Compound; Space group; System; Functional; Vacuum work function [eV]
Ni3Al4; C2/m; (001) surface, 9.1 Å film; PBE; 4.43